Q: What does rev-vdW-DF2 give for the reaction Al(C2H5)3Br* + TiBr3* → Al(C2H5)2Br* + Ti(C2H5)Br3* on Al-terminated Al3Ti(110) (remark: the barrier may be too low, as DFT didn't follow the whole path; a reactant or product has no intact minimum)?
A: The TS Al···C distance (bond cleavage) is 2.62 Å, the C-Ti separation at the saddle point for the nascent bond is 3.19 Å, the abs(ν<sub>imag</sub>) at the TS, rigid slab is 42 1/cm, the transition-state net Bader charge of the adsorbate is -1.69 e and the zero-point vibrational energy correction to the forward reaction barrier is 0.03 eV.

Task: estimate the rev-vdW-DF2 result for the conversion of the adsorbates Al(CH₃CH(CH₂)CH₃)3F and RuF₄ into the adsorbates Al(CH₃CH(CH₂)CH₃)2F and Ru(CH₃CH(CH₂)CH₃)F₄ on RuAl(100) terminated by aluminum (remark: the barrier may be too low, as DFT didn't follow the whole path).
Answer: TS Al···C distance (bond cleavage) 2.33 Å, C-Ru separation at the saddle point for the nascent bond 2.40 Å, abs(ν<sub>imag</sub>) at the TS, rigid slab 455 1/cm, transition-state net Bader charge of the adsorbate -3.40 e and zero-point vibrational energy correction to the forward reaction barrier 0.01 eV

Q: What does rev-vdW-DF2 give for the reaction Al(CH3)* → Al* + CH3* on Al/Ni-terminated NiAl(110) precovered with 12.8 Al per nm² (0.94 nm² cell)?
A: The TS Al···C distance (bond cleavage) is 2.23 Å, the abs(ν<sub>imag</sub>) at the TS, rigid slab is 170 1/cm, the transition-state net Bader charge of the adsorbate is -0.33 e and the zero-point vibrational energy correction to the forward reaction barrier is -0.03 eV.

Task: estimate the rev-vdW-DF2 result for Al(CH<sub>3</sub>)<sub>2</sub>(ads) → Al(CH<sub>3</sub>)(ads) + CH<sub>3</sub>(ads) on Mo(111).
Answer: TS Al···C distance (bond cleavage) 2.45 Å, abs(ν<sub>imag</sub>) at the TS, rigid slab 94 1/cm, transition-state net Bader charge of the adsorbate -0.12 e and zero-point vibrational energy correction to the forward reaction barrier -0.02 eV

Task: estimate the rev-vdW-DF2 result for the reaction AlH2(Cp)* → AlH2* + (Cp)* on Al-terminated Al3Ta(110).
Answer: TS Al···C distance (bond cleavage) 2.44 Å, abs(ν<sub>imag</sub>) at the TS, rigid slab 59 1/cm, transition-state net Bader charge of the adsorbate -0.87 e and zero-point vibrational energy correction to the forward reaction barrier -0.05 eV

Task: estimate the rev-vdW-DF2 result for the reaction Al(CH3CH(CH2)CH3)(acac)* → Al(acac)* + CH3CH(CH2)CH3* on Al/Sc-terminated Al3Sc(111) (acac: acetylacetonate).
Answer: TS Al···C distance (bond cleavage) 2.48 Å, abs(ν<sub>imag</sub>) at the TS, rigid slab 108 1/cm, transition-state net Bader charge of the adsorbate -0.92 e and zero-point vibrational energy correction to the forward reaction barrier -0.01 eV

Q: What does rev-vdW-DF2 give for AlH(CH<sub>3</sub>)Cl* dissociation into AlHCl* and CH<sub>3</sub>* on the Al/Rh-terminated RhAl(110) surface?
A: The TS Al···C distance (bond cleavage) is 2.62 Å, the abs(ν<sub>imag</sub>) at the TS, rigid slab is 166 1/cm, the transition-state net Bader charge of the adsorbate is 0.16 e and the zero-point vibrational energy correction to the forward reaction barrier is -0.04 eV.

Task: estimate the rev-vdW-DF2 result for the reaction Al(Me-amd)(CH3)* → Al(Me-amd)* + CH3* on Al-terminated θ-CuAl2(001) precovered with 8.2 N per nm² (1.46 nm² cell, Me-amd: N,N'-dimethylacetamidinate) (remark: the saddle has no imaginary mode on a rigid slab; the surface itself rearranges; the search may have missed a lower arrangement of the layer; may include a further rebuilding of the surface).
Answer: TS Al···C distance (bond cleavage) 3.19 Å, transition-state net Bader charge of the adsorbate -0.94 e and zero-point vibrational energy correction to the forward reaction barrier -0.02 eV